Calculated properties

1. In4GaAl3Sb8 [Fmm2]: DFT-HSE06 theoretical maximum gap around the Fermi energy 0.932 eV, theoretical occupied-unoccupied gap 0.932 eV
2. Mg12PtIn3 [P4/mmm, #123], neutral In interstitial (In_i), 32-atom cell, from the pure elements: PET-MAD-S 1.6 (machine-learned potential) E_form 1.11 eV
3. Mg5Bi(10-10) slab [P-62m, #189], 4.8 Å film: DFT-r2SCAN mean distance to the closest neighbouring atom 3.085 Å, geometric slab thickness excluding atomic radii 3.172 Å, minimum nearest-neighbour distance 3.053 Å
4. AuAg2In [I4/mmm, #139], Ni at the Ag position (Ni_Ag), 1 in 18: DFT-HSE06 substitution energy E_sub 0.42 eV
5. ScPd6Ga2 [C2/m]: DFT-PBEsol electronic density of states near the Fermi level (within about 0.2 eV) 0.424 states/eV per atom
6. YAgTiS4 [Imma, #74]: PET-OMat-S (machine-learned potential) formation energy per atom -1.30 eV atom⁻¹
7. TiPdNiGa [F-43m, #216], neutral vacant Ga site (Va_Ga), 32-atom cell: DFT-r2SCAN electronic density of states near the Fermi level (within about 0.4 eV) 0.722 states/eV per atom
8. HfMoAs(10-10) slab [P-62m, #189], 18.3 Å film: WC work function 3.73 eV